Simulation summary

Within PBEsol, YScAlN3 (space group P3m1) is found to have a lowest optical phonon at the zone centre (negative if imaginary) of 146.6 cm⁻¹.

ordered Ge0.25Si0.75 (space group Pmn21) was studied in PBEsol, where its lowest optical phonon at the zone centre (negative if imaginary) equals 96.01 cm⁻¹.

ScNbH2 (space group Pmmm) (uniaxially strained by +2.4% along [100], zero transverse strain) was studied in PBEsol, where its lowest optical phonon at the zone centre (negative if imaginary) equals 138.1 cm⁻¹.

ordered Cd0.5Hg0.5S (space group P3m1) (-3.6% equibiaxial strain in (10-10)) was studied in PBE, where its lowest optical phonon at the zone centre (negative if imaginary) equals 29.27 cm⁻¹.

CuPdAgIn (space group F-43m) was studied in MACE-MPA-0 (machine-learned potential), where its lowest optical phonon at the zone centre (negative if imaginary) equals 105.1 cm⁻¹.

Ti3Ta2VN6 (space group Amm2) was studied in PET-OMat-S (machine-learned potential), where its lowest optical phonon at the zone centre (negative if imaginary) equals 121.1 cm⁻¹.

Within SevenNet-0 (machine-learned potential), Li3OBr (space group Pm-3m) (in the unit cell of Li3OCl) is found to have a lowest optical phonon at the zone centre (negative if imaginary) of 179.1 cm⁻¹.

TiSi (space group Cmmm) was studied in r²SCAN, where its lowest optical phonon at the zone centre (negative if imaginary) equals 139.9 cm⁻¹.